According to RPBE on r2SCAN geometries, an Os_{i} center in nickel silicide Ni3Si [No. 221] (remark: not checked against measurements; it pushes an atom of Ni off its site) has a solution energy of Os relative to bulk Os of 4.28 eV.
At the r2SCAN level, an extra Ti atom in organosilicate glass (SiCOH) with CH2 as a quarter of its bridges (charge +1, Fermi level at mid-gap, mean over cells' lowest sites) (remark: not checked against measurements; the glass is a bond-switching model) shows a solution energy relative to bulk Ti of 1.53 eV and an insertion energy relative to an isolated Ti atom of -3.11 eV.
At the optB86b-vdW on r2SCAN geometries level, a Fe_{Ta} center in tantalum silicide TaSi2 [No. 180] (rich limits set by the pure elements or spontaneous vacancies, ignoring other compounds) (remark: not checked against measurements) shows a Fe impurity formation energy in the Ta-rich limit, referenced to bulk Fe of 1.66 eV and a Fe impurity formation energy in the Si-rich limit, referenced to bulk Fe of 0.29 eV.
According to r2SCAN+rVV10 on rescaled r2SCAN geometries, C trapped at a vacancy of N in Ti2AlN [P63/mmc] (C next to 6 Ti, including the vacancy's formation, C taken from CH4 with release of H2, removed N referred to the pure element) (remark: not checked against measurements) has a solution energy E_sol excluding zero-point energy of 3.10 eV and a dissolution energy with r2SCAN zero-point correction of 2.55 eV.
According to r2SCAN, interstitially incorporated Zn in amorphous Pd80Si20 (relaxed from the largest voids, mean over sites) (remark: not checked against measurements; a learned potential made the glass) has a solution energy relative to bulk Zn of -0.42 eV and a solution energy at the transition state of the lowest-barrier hop (bulk Zn reference) of 0.32 eV.
According to PBE0-D3(BJ) on r2SCAN+rVV10 geometries, one Ne atom in La2Si2O7 with an amorphous structure (at one cell's lowest site, centred 2.39 Å from the nearest atom of the undisturbed glass, closest contact Ne to O 2.57 Å) (remark: not checked against measurements; a learned potential made the glass) has a ΔE_sol (free gas → dissolved state, negative if exothermic) of 0.24 eV.
At the PBEsol on r2SCAN geometries level, a Ca_{Au} center in Au-Al compound AuAl2 [No. 225] (remark: not checked against measurements) shows a solution energy of Ca relative to bulk Ca and bulk Au of 3.38 eV.
According to r2SCAN, S at a vacancy trap on the Ti sublattice of Ti-Al compound TiAl3 [No. 139] (S next to 3 Ti and 9 Al, one Al atom moved from its own site to a site of Ti, including the vacancy's formation, S taken from S2 gas, removed Ti referred to the pure element) (remark: not checked against measurements) has a solution energy E_sol excluding zero-point energy of 1.53 eV and a solution energy E_sol including zero-point energy of 1.55 eV.
According to r2SCAN, a Mg_{Si} center in palladium silicide Pd2Si [No. 189] (the lowest of the inequivalent sites) (remark: not checked against measurements) has a solution energy of Mg relative to bulk Mg and bulk Si of 0.19 eV.
At the PBEsol on r2SCAN geometries level, a Zn_{Si} center in iridium silicide IrSi [No. 62] (remark: not checked against measurements) shows a solution energy of Zn relative to bulk Zn and bulk Si of 1.71 eV.
At the RPBE on r2SCAN geometries level, interstitial Ge in TiTaN2 [I41/amd] (an ordered alloy) (remark: not checked against measurements; it pushes an atom of N off its site) shows a solution energy of Ge relative to bulk Ge of 8.79 eV.
According to HSE06 on r2SCAN geometries, interstitially incorporated Co in amorphous Al3O3N (charge 0, mean over cells' lowest sites) (remark: not checked against measurements; a learned potential made the glass) has an insertion energy relative to an isolated Co atom of -1.00 eV.
According to r2SCAN, interstitially incorporated B in amorphous Ni55W45 (relaxed from the largest voids, mean over sites) (remark: not checked against measurements; a learned potential made the glass) has a solution energy relative to bulk B of -1.26 eV and a solution energy at the transition state of the lowest-barrier hop (bulk B reference) of 0.11 eV.
At the optB86b-vdW on r2SCAN geometries level, a Sb_{i} center in Ti3SiC2 [No. 194] (remark: not checked against measurements; it pushes an atom of Si off its site) shows a solution energy of Sb relative to bulk Sb of 1.57 eV.
At the r2SCAN+rVV10 on r2SCAN geometries level, interstitially incorporated Mo in amorphous As2Se3 (charge +2, Fermi level at mid-gap, mean over cells' lowest sites) (remark: not checked against measurements; a learned potential made the glass; the guest binds to a flaw of the glass in some cells) shows a solution energy relative to bulk Mo of 0.24 eV and an insertion energy relative to an isolated Mo atom of -5.75 eV.
At the DD-PBE0 on r2SCAN geometries level, an extra W atom in porous organosilicate glass (SiCOH) with two methyl groups to three Si (charge 0, mean over cells' lowest sites) (remark: not checked against measurements; the glass is a bond-switching model; this method may prefer other sites) shows an insertion energy relative to an isolated W atom of -1.55 eV.
According to r2SCAN on r2SCAN+rVV10 geometries, one He atom in Sc2O3 with an amorphous structure (at one cell's lowest site, centred 2.1 Å from the nearest atom of the undisturbed glass, closest contact He to Sc 2.14 Å) (remark: not checked against measurements; a learned potential made the glass) has a ΔE_sol (free gas → dissolved state, negative if exothermic) of 0.59 eV.
At the DD-PBE0 on r2SCAN geometries level, interstitially incorporated Fe in amorphous HfO2 (charge -1, Fermi level at mid-gap, mean over cells' lowest sites) (remark: not checked against measurements; a learned potential made the glass; charge or spin leaves the guest in some cells; the glass settled further in some cells; this method may prefer other sites) shows an insertion energy relative to an isolated Fe atom of 0.62 eV.
According to optB86b-vdW on r2SCAN geometries, a Zr_{Ru} center in Ru-Al compound RuAl [No. 221] (rich limits set by the pure elements or spontaneous vacancies, ignoring other compounds) (remark: not checked against measurements) has a Zr impurity formation energy in the Ru-rich limit, referenced to bulk Zr of 0.40 eV and a Zr impurity formation energy in the Al-rich limit, referenced to bulk Zr of -0.86 eV.
At the r2SCAN level, Mn on Ni's site in Ni2Si [Pnma] (the lowest of the inequivalent sites, rich limits set by the pure elements or spontaneous vacancies, ignoring other compounds) (remark: not checked against measurements) shows a Mn impurity formation energy in the Ni-rich limit, referenced to bulk Mn of 0.52 eV and a Mn impurity formation energy in the Si-rich limit, referenced to bulk Mn of -0.27 eV.
At the r2SCAN+rVV10 on rescaled r2SCAN geometries level, N at a vacancy trap on the Ni sublattice of Ni-Al compound Ni3Al [No. 221] (N next to 5 Ni, including the vacancy's formation, N taken from N2 gas, removed Ni referred to the pure element) (remark: not checked against measurements; run without spin, though r2SCAN would give the crystal moments) shows a solution energy E_sol excluding zero-point energy of 0.93 eV and a dissolution energy with r2SCAN zero-point correction of 0.97 eV.
According to PBEsol on rescaled RPBE geometries, the bound vacancy–boron pair in Ni [No. 225] (ferromagnetic, B next to 8 Ni, including the vacancy's formation, B taken from α-rhombohedral B) (remark: not checked against measurements) has a solution energy E_sol excluding zero-point energy of 0.57 eV.
At the PBEsol on r2SCAN geometries level, interstitially incorporated Zn in amorphous Ti42C17N41 (relaxed from the largest voids, mean over sites) (remark: not checked against measurements; a learned potential made the glass) shows a solution energy relative to bulk Zn of 0.35 eV.
At the PBE0-D3(BJ) on r2SCAN+rVV10 geometries level, one CH4 molecule in amorphous GeS2 (at one cell's lowest site, centred 2.98 Å from the nearest atom of the undisturbed glass, closest contact H to S 2.77 Å) (remark: not checked against measurements; a learned potential made the glass) shows a ΔE_sol (free gas → dissolved state, negative if exothermic) of -0.21 eV.
According to r2SCAN, a Cl_{i} center in W [No. 223] (most stable site, Cl next to 5 W, Cl taken from Cl2 gas) (remark: not checked against measurements) has a solution energy E_sol excluding zero-point energy of 6.34 eV and a solution energy E_sol including zero-point energy of 6.41 eV.
At the RPBE on r2SCAN geometries level, interstitially incorporated Ta in amorphous Ni55W45 (relaxed from the largest voids, mean over sites) (remark: not checked against measurements; a learned potential made the glass) shows a solution energy relative to bulk Ta of 0.01 eV and a solution energy at the transition state of the lowest-barrier hop (bulk Ta reference) of 2.30 eV.
According to PBEsol on r2SCAN geometries, Al on Rh's site in RhSi [Pnma] (remark: not checked against measurements) has a solution energy of Al relative to bulk Al and bulk Rh of 1.75 eV.
At the r2SCAN level, N trapped at a vacancy of C in Ta2AlC [P63/mmc] (N next to 6 Ta, including the vacancy's formation, N taken from NH3 with release of H2, removed C referred to the pure element) (remark: not checked against measurements) shows a solution energy E_sol excluding zero-point energy of 0.61 eV and a solution energy E_sol including zero-point energy of 0.19 eV.
According to PBEsol on r2SCAN geometries, an extra Ge atom in amorphous Ta3N5 (charge +4, Fermi level at mid-gap, mean over cells' lowest sites) (remark: not checked against measurements; a learned potential made the glass) has a solution energy relative to bulk Ge of -1.52 eV and an insertion energy relative to an isolated Ge atom of -5.67 eV.
According to r2SCAN+rVV10 on r2SCAN geometries, an extra Rb atom in porous organosilicate glass (SiCOH) with two methyl groups to three Si (charge +1, Fermi level at mid-gap, mean over cells' lowest sites) (remark: not checked against measurements; the glass is a bond-switching model) has a solution energy relative to bulk Rb of -1.99 eV and an insertion energy relative to an isolated Rb atom of -2.82 eV.
At the RPBE on rescaled r2SCAN geometries level, C at a vacancy trap on the Mo sublattice of Mo-Al compound Mo3Al [No. 223] (C next to 4 Mo and 2 Al, including the vacancy's formation, C taken from diamond, removed Mo referred to the pure element) (remark: not checked against measurements) shows a solution energy E_sol excluding zero-point energy of 3.86 eV.
At the r2SCAN level, F trapped at a vacancy of C in TiC [Fm-3m] (F next to 6 Ti, including the vacancy's formation, F taken from F2 gas, removed C referred to the pure element) (remark: not checked against measurements) shows a solution energy E_sol excluding zero-point energy of -3.79 eV and a solution energy E_sol including zero-point energy of -3.77 eV.